Calculated properties

Q: What does hybrid DFT (HSE06) give for Hf on La's site next to a vacancy of La in hexagonal La2O3 (P-3m1) (in its lowest form at each charge) (remark: not checked against measurements)?
A: The V_rel (q = -2, EF = VBM) is 7.0 Å³, the V_rel (q = -2, EF = CBM) is 5.3 Å³, the gradient of formation energy against tensile biaxial strain, (001) plane, charge -2, p-type limit (EF at VBM) is -22 meV/%, the rate of change of the formation energy with uniaxial-stress tensile strain along [100], q = -2, Fermi energy at the valence band edge, lowest value over orientations is -23 meV/% and the max. dE_f/dε over orientations (uniaxial stress ∥ [100], tensile ε > 0, q = -2, EF = E_VBM) is 19 meV/%.

Task: estimate the r²SCAN+rVV10 result for Sn-doped Sr5Ti4O13 (Ruddlesden-Popper phase, 2 Ti replaced per 2 formula units) (lowest arrangement found, stress-free, space group Aea2) (remark: not checked against measurements; its symmetry isn't settled).
Answer: Ti effective coordination number 6, largest Ti displacement magnitude u_max from ideal positions 0.13 Å, average length of the bonds to tin 2.035 Å, minimum Sn bond distance d_min 2.017 Å, Sn effective coordination number 6 and largest Sn displacement magnitude u_max from ideal positions 0.01 Å

Task: estimate the CCSD(T)//ωB97X-D3(BJ) result for the gas-phase dissociation GaMe2Ph → GaMePh + CH3 (remark: not checked against measurements).
Answer: D_0 3.31 eV

Task: estimate the r²SCAN + Landauer transport result for P at the Σ17 (410)[001] symmetric tilt grain boundary in fcc Cu (substituting for Cu, 3.79 solute atoms per nm²) (remark: this method missed its lab check on pure metals' clean boundaries; may not be converged).
Answer: ΔRA relative to the clean boundary 0.31 fΩ m², specific resistance 0.439 fΩ m², 1 − T̄ (T̄ = mean electron transmission probability) 33.3 % and conductance per area from the Landauer formula 0.7580 ×10¹⁵ S/m²

Task: estimate the r²SCAN+rVV10 result for a gain peak (mostly the O-H stretch of hydrogen-bonded OH bonded to Si) in the infrared difference spectrum (after less before, reacting groups only, field normal to the surface, 20 cm-1 line width) of the step O-HfBr3* + H2S → O-HfBr2(SH)* + HBr (earlier: HfBr4 binds at O-H and loses Br as HBr) on α-cristobalite SiO2(101) with a single-silanol density of 4.9 nm⁻² (1.6 nm² cell) (remark: such values missed their lab check in r2SCAN+rVV10; the product may have lower forms).
Answer: harmonic vibrational frequency 3406 cm-1

Q: What does hybrid DFT (HSE06) give for F on O's site next to Zn on Al's site in α-Al2O3 (R-3c) (charge +1, spin 1/2, about C1 symmetry, nucleus: Zn with 4 O at 1.88 to 2.17 Å, part of the defect, 2.4 Å from the atom with the most spin) (remark: the isotropic part lacks core polarization)?
A: The a_iso(⁶⁷Zn) is -20.8 MHz and the ⁶⁷Zn dipolar hyperfine coupling T (A∥ = a_iso + 2T) is -3.17 MHz.

Task: estimate the harmonic transition-state theory on optB88-vdW//rev-vdW-DF2 result for the reaction MoCp(CO)2(NO)* → MoCp(CO)2* + NO* on Mo(321) precovered with 1.8 (Cp) per nm² (1.67 nm² cell) (remark: the same calculation in rev-vdW-DF2 missed its lab check on clean surfaces' barriers; an adsorbed state may be short-lived; the saddle has no imaginary mode on a rigid slab; may be too fast, as any rise to the separated fragments isn't counted).
Answer: log10 of the rate constant of the forward reaction in s⁻¹ at 200 °C 2.5, log10 of the rate constant of the forward reaction in s⁻¹ at 300 °C 4.3 and log10 of the rate constant of the forward reaction in s⁻¹ at 400 °C 5.5

Task: estimate the DFT (r2SCAN) result for Zr-doped Σ3 (111)[1-10] symmetric tilt grain boundary of fcc Al (substituting for Al on the boundary plane, one solute atom per 0.83 nm²) (remark: this method missed its lab check; may depend on the cell's size).
Answer: segregation energy relative to a substitutional site in bulk Al (negative = favorable segregation) -0.10 eV

Q: What does HSE06-D3(BJ)//r²SCAN+rVV10 give for the reaction F* + H* → HF(g) (recombinative desorption) at two top atoms that face each other across a trough (Ge-F and Ge-H) on otherwise H-covered Si(110) (1.25 nm² cell) (remark: r2SCAN+rVV10 missed its lab check on barriers)?
A: The E_act is 1.86 eV, the backward barrier from the adsorbed products is 0.05 eV and the overall activation energy, largest rise from any state to a later one, with desorption included is 1.99 eV.

Q: What does HSE06 on r²SCAN geometries give for an O atom (bonded to 1 In, 1 Ga and 1 Zn; 3.43 Å from the defect) at an O vacancy (charge +2; the missing O was bonded to 1 In and 2 Ga; nearest metals Ga at 2.6 Å, In at 2.6 Å, Ga at 2.8 Å, Ga at 3.0 Å and Ga at 3.2 Å) in amorphous In-Ga-Zn-O (In:Ga:Zn = 1:4:1) (remark: such values missed their lab check; a learned potential made the glass)?
A: The C_Q (e²qQ/h) of ¹⁷O is 5.38 MHz.

Task: estimate the r²SCAN ΔSCF on r²SCAN+rVV10 geometries result for a surface N atom (bonded to 3 Ga, and to Mg of the adsorbate; 0.1 Å above the adsorbate-free surface's top heavy atom) beside intact adsorbed MgCp2 on bare (10-10) face of GaN (coverage 1.01 per nm²) (remark: its lab check passed, but had no case like this; partly dissociated, with a bond stretched by over 18%).
Answer: BE(N 1s) relative to E_vac of the surface prior to adsorption (single-line experimental calibration) 401.61 eV, N 1s chemical shift referenced to the substrate's own N 1s line -0.18 eV, N 1s XPS shift due to initial-state effects, measured from the substrate's own peak -0.23 eV and final-state term of ΔEB(N 1s) relative to the substrate peak 0.05 eV

Task: estimate the r²SCAN+rVV10 result for one monolayer of SnSiSe2 in the SnS structure type, oriented with Si,Se above and Sn,Se below (uniform polarization reversal at fixed lattice) (remark: not checked against measurements; the gap closes away from the polar form, so it's sensitive to the k-mesh).
Answer: switching barrier Eb 620.10 meV per 4-atom cell

Q: What does PBEsol on rescaled r²SCAN geometries give for a freestanding 1.08-nm-thick (001)-oriented thin film of tetragonal Al3Zr (zirconium trialuminide) (I4/mmm, #139) (D023 structure, 7 atomic layers, both faces Al-terminated and cut 2.14 Å above the next Al/Zr layer, 300 K, current along [110]) (remark: not checked against measurements)?
A: The ballistic conductance per unit width for a Fermi level shift of -0.2 eV is 8.02 G₀/nm, the ballistic conductance per unit width for a Fermi level shift of -0.1 eV is 8.36 G₀/nm, the ballistic conductance per unit width for a Fermi level shift of +0.1 eV is 7.32 G₀/nm and the ballistic conductance per unit width for a Fermi level shift of +0.2 eV is 7.60 G₀/nm.

Task: estimate the PBEsol ΔSCF on r²SCAN+rVV10 geometries result for an O atom (in C4H9O; bonded to C, and to Hf of the surface) of reacted tBuOH (split into C4H9O (on Hf) and H (on O)) on clean (-111)-oriented monoclinic HfO2 surface (coverage 0.76 per nm²) (remark: not checked against measurements; other products may be lower).
Answer: core-level O 1s binding-energy shift (relative to O bonded to H and C in gaseous tBuOH) -2.59 eV

Task: estimate the rev-vdW-DF2 result for a single Nb_Al defect in the first atomic layer of NiAl(110) (Al/Ni termination) (remark: this method missed its lab check on pure metals).
Answer: reaction energy ΔE for host + Nb(s) → Nb-substituted host + Al(s) 1.45 eV and energy change on moving the impurity to this site from an equivalent site 4.2 Å below the surface -0.05 eV

Q: What does RPBE give for monoclinic Ga2O3 (gallium sesquioxide) (C2/m, #12) (β-gallia-type structure, axes b < c < a, β = 104°, in compression along [001], other stresses relaxed) (remark: past the first instability in r2SCAN)?
A: The compressive Cauchy stress at a compressive strain of 23% is 70.9 GPa and the compressive Cauchy stress at a compressive strain of 24% is 74.2 GPa.